DFT results

Calculations on a neutral vacant platinum site (Va_Pt) (4-fold site) in CoPt3O6 (Cmmm) (30-atom cell) with PBEsol (remark: not the ground state; doubtful: the moment doesn't fit the electron count, so bands are partly filled on this k-mesh) yield a net spin moment of the cell of 10.25 μB and a largest spin moment on one atom of 2.663 μB.